Calculated properties

[DFT-r2SCAN] Cu3Au5 in Cmmm: ε2 at 3 eV excluding the intraband (Drude) term = 7.8, ε2 at 5 eV excluding the intraband (Drude) term = 4.9
[DFT-r2SCAN] intermetallic Ta5Ga2Al in I4/mcm: ε2 at 3 eV excluding the intraband (Drude) term = 20, ε2 at 5 eV excluding the intraband (Drude) term = 9.8
[r2SCAN+rVV10] hafnium telluride (Hf3Te4) in C2/m: ε2 at 0.5 eV excluding the intraband (Drude) term = 31, ε2 at 0.75 eV excluding the intraband (Drude) term = 38, ε2 at 1 eV excluding the intraband (Drude) term = 23, ε2 at 1.25 eV excluding the intraband (Drude) term = 13, ε2 at 1.5 eV excluding the intraband (Drude) term = 8.0, ε2 at 2 eV excluding the intraband (Drude) term = 6.2
[DFT-r2SCAN] intermetallic MgTiRh2 in P4/mmm: ε2 at 0.5 eV excluding the intraband (Drude) term = 60, ε2 at 0.75 eV excluding the intraband (Drude) term = 50, ε2 at 1 eV excluding the intraband (Drude) term = 40, ε2 at 1.25 eV excluding the intraband (Drude) term = 34, ε2 at 1.5 eV excluding the intraband (Drude) term = 31, ε2 at 2 eV excluding the intraband (Drude) term = 17
[DFT-r2SCAN] intermetallic Hf5In4Al in P4/mmm: ε2 at 0.5 eV excluding the intraband (Drude) term = 63, ε2 at 0.75 eV excluding the intraband (Drude) term = 23, ε2 at 1 eV excluding the intraband (Drude) term = 15, ε2 at 1.25 eV excluding the intraband (Drude) term = 16, ε2 at 1.5 eV excluding the intraband (Drude) term = 20, ε2 at 2 eV excluding the intraband (Drude) term = 17
[DFT-r2SCAN] intermetallic NdCuAl3 in I4mm: ε2 at 3 eV excluding the intraband (Drude) term = 16, ε2 at 5 eV excluding the intraband (Drude) term = 7.4
[DFT-r2SCAN] intermetallic Sr2Ni3Zn2 in C2/m: ε2 at 3 eV excluding the intraband (Drude) term = 8.3, ε2 at 5 eV excluding the intraband (Drude) term = 3.0
[DFT-r2SCAN] tungsten aluminum germanide (W6AlGe) in Pm-3: ε2 at 3 eV excluding the intraband (Drude) term = 23, ε2 at 5 eV excluding the intraband (Drude) term = 16
[DFT-r2SCAN] intermetallic Ba2Pd3AgGa4 in P-4m2: ε2 at 0.5 eV excluding the intraband (Drude) term = 92, ε2 at 0.75 eV excluding the intraband (Drude) term = 51, ε2 at 1 eV excluding the intraband (Drude) term = 34, ε2 at 1.25 eV excluding the intraband (Drude) term = 28, ε2 at 1.5 eV excluding the intraband (Drude) term = 25, ε2 at 2 eV excluding the intraband (Drude) term = 15
[DFT-r2SCAN] AlInCu2Ni2Ti2 in P-4m2: ε2 at 3 eV excluding the intraband (Drude) term = 14, ε2 at 5 eV excluding the intraband (Drude) term = 11
[DFT-r2SCAN] intermetallic SrAg6In2 in P4/mmm: ε2 at 3 eV excluding the intraband (Drude) term = 3.9, ε2 at 5 eV excluding the intraband (Drude) term = 3.8
[DFT-r2SCAN] intermetallic Ba2PdAuAl6 in R-3m: ε2 at 0.5 eV excluding the intraband (Drude) term = 21, ε2 at 0.75 eV excluding the intraband (Drude) term = 22, ε2 at 1 eV excluding the intraband (Drude) term = 26, ε2 at 1.25 eV excluding the intraband (Drude) term = 31, ε2 at 1.5 eV excluding the intraband (Drude) term = 32, ε2 at 2 eV excluding the intraband (Drude) term = 25
[DFT-r2SCAN] magnesium gallium oxide (MgGa5O8) in F-43m: ε2 at 0.5 eV excluding the intraband (Drude) term = 0.00, ε2 at 0.75 eV excluding the intraband (Drude) term = 0.00, ε2 at 1 eV excluding the intraband (Drude) term = 0.00, ε2 at 1.25 eV excluding the intraband (Drude) term = 0.50, ε2 at 1.5 eV excluding the intraband (Drude) term = 3.9, ε2 at 2 eV excluding the intraband (Drude) term = 1.5
[DFT-r2SCAN] intermetallic Sr5AuZn4 in P4/mmm: ε2 at 0.5 eV excluding the intraband (Drude) term = 67, ε2 at 0.75 eV excluding the intraband (Drude) term = 38, ε2 at 1 eV excluding the intraband (Drude) term = 17, ε2 at 1.25 eV excluding the intraband (Drude) term = 11, ε2 at 1.5 eV excluding the intraband (Drude) term = 7.1, ε2 at 2 eV excluding the intraband (Drude) term = 9.2
[DFT-r2SCAN] Pd4Cu2Ag3 in C2/m: ε2 at 3 eV excluding the intraband (Drude) term = 9.8, ε2 at 5 eV excluding the intraband (Drude) term = 4.8
[DFT-r2SCAN] intermetallic Sc3HfNi2 in Pmc2_1: ε2 at 0.5 eV excluding the intraband (Drude) term = 55, ε2 at 0.75 eV excluding the intraband (Drude) term = 32, ε2 at 1 eV excluding the intraband (Drude) term = 23, ε2 at 1.25 eV excluding the intraband (Drude) term = 21, ε2 at 1.5 eV excluding the intraband (Drude) term = 21, ε2 at 2 eV excluding the intraband (Drude) term = 19
[DFT-r2SCAN] FeIr5Al6 in Cmmm: ε2 at 0.5 eV excluding the intraband (Drude) term = 21, ε2 at 0.75 eV excluding the intraband (Drude) term = 13, ε2 at 1 eV excluding the intraband (Drude) term = 10, ε2 at 1.25 eV excluding the intraband (Drude) term = 14, ε2 at 1.5 eV excluding the intraband (Drude) term = 16, ε2 at 2 eV excluding the intraband (Drude) term = 14
[r2SCAN+U] GdNi7O12 in Im-3: ε2 at 3 eV excluding the intraband (Drude) term = 5.2, ε2 at 5 eV excluding the intraband (Drude) term = 5.9
[DFT-r2SCAN] intermetallic TmNiAl2 in Cmcm: ε2 at 3 eV excluding the intraband (Drude) term = 12, ε2 at 5 eV excluding the intraband (Drude) term = 8.9
[DFT-r2SCAN] intermetallic Tm2Zn17 in R-3m: ε2 at 3 eV excluding the intraband (Drude) term = 23, ε2 at 5 eV excluding the intraband (Drude) term = 5.3
[DFT-r2SCAN] SrRuGa4 in Pmma: ε2 at 3 eV excluding the intraband (Drude) term = 14, ε2 at 5 eV excluding the intraband (Drude) term = 9.3
[DFT-r2SCAN] LiCoGe in P4/nmm: ε2 at 0.5 eV excluding the intraband (Drude) term = 10, ε2 at 0.75 eV excluding the intraband (Drude) term = 18, ε2 at 1 eV excluding the intraband (Drude) term = 19, ε2 at 1.25 eV excluding the intraband (Drude) term = 19, ε2 at 1.5 eV excluding the intraband (Drude) term = 31, ε2 at 2 eV excluding the intraband (Drude) term = 18
[DFT-r2SCAN] GaNbS2 in P-6m2: ε2 at 3 eV excluding the intraband (Drude) term = 9.5, ε2 at 5 eV excluding the intraband (Drude) term = 15
[DFT-r2SCAN] thorium silver carbide (Th3AgC) in Cmcm: ε2 at 3 eV excluding the intraband (Drude) term = 11, ε2 at 5 eV excluding the intraband (Drude) term = 5.2